Computed values

1. monoclinic ZrO2, Mg_Zr–Y_Zr pair, charge 0, spin 1/2, about C1 symmetry, nucleus: O with 3 Zr at 2.06 to 2.16 Å, 3.33 Å from the atom with the most spin: DD-PBE0 on HSE06 geometries isotropic part of the ¹⁷O hyperfine tensor -12.6 MHz, uniaxial hyperfine constant b of the oxygen-17 nucleus (A∥ = a + 2b) -11.7 MHz, ¹⁷O quadrupole coupling constant 0.70 MHz, Voronoi atomic spin population ρ 0.068 electrons
2. monoclinic HfO2 (space group P21/c), Nb on Hf's site next to Si on Hf's site, charge -1, spin 1, about C1 symmetry, nucleus: O with 1 Si at 1.86 Å, 2 Hf at 2.23 to 2.36 Å and 1 Nb at 2.24 Å, 2.24 Å from the atom with the most spin: HSE06 isotropic part of the ¹⁷O hyperfine tensor -1.06 MHz, uniaxial hyperfine constant b of the oxygen-17 nucleus (A∥ = a + 2b) 1.42 MHz, ¹⁷O quadrupole coupling constant -4.09 MHz, asymmetry parameter η 0.05, Voronoi atomic spin population ρ 0.048 electrons, p contribution to the site's PAW-sphere spin magnetisation -0.006 electrons
3. alpha-Al2O3 (space group R-3c), Hf_Al–H_i pair, charge -1, spin 1/2, about C1 symmetry, nucleus: O with 3 Al at 1.83 to 1.88 Å and 1 Hf at 2.07 Å, 2.07 Å from the atom with the most spin: DD-PBE0 on HSE06 geometries isotropic part of the ¹⁷O hyperfine tensor 0.83 MHz, uniaxial hyperfine constant b of the oxygen-17 nucleus (A∥ = a + 2b) -5.88 MHz, ¹⁷O quadrupole coupling constant 2.46 MHz, Voronoi atomic spin population ρ 0.059 electrons